Computed values

compound, symmetry, case, method, remark, result
InGa2AlN2As2, Cm, -, r²SCAN+SOC, -, theoretical band gap 0.00 eV
SrMoO₃ (strontium molybdate(IV)), C2/m, -, HSE06 hybrid DFT, doubtful, volume 12.3 Å³ per atom
S₂Se₄Zr₃, R3, -1% axial strain in the [0001] direction, GFN1-xTB (tight binding), doubtful: it relaxed to a cell whose proportions differ from the given one's by over 8%; without LO-TO splitting, highest zone-center phonon 259 cm⁻¹
beta1-Cu3Al, Fm-3m, "+2% uniaxial strain along [001], other dimensions held", EAM (force field), -, lowest optical phonon at the zone centre (negative if imaginary) 150.6 cm⁻¹